DFT results

## single-layer GeS with the SnS-type structure, strained by +2% along zigzag and clamped along armchair, atoms relaxed from a polar structure
DFT-r2SCAN results
remark: not checked against measurements
unit-cell length along the armchair direction: 4.690 angstrom
lattice constant along the zigzag direction: 3.606 angstrom
thickness from atomic positions (z_max − z_min): 2.59 angstrom
polar displacement of the metal atoms along the armchair direction: 0.749 angstrom
in-plane polarization P_2D: 537 pC/m
Z_eff per metal atom over its polar displacement: 3.8 e

## single-layer SnS with the SnS structure, strained by -2% along zigzag and clamped along armchair, atoms relaxed from a polar structure
DFT (LDA) results
remark: not checked against measurements
unit-cell length along the armchair direction: 4.028 angstrom
lattice constant along the zigzag direction: 3.921 angstrom
thickness from atomic positions (z_max − z_min): 2.98 angstrom
polar displacement of the metal atoms along the armchair direction: 0.123 angstrom
in-plane polarization P_2D: 124 pC/m
Z_eff per metal atom over its polar displacement: 5.0 e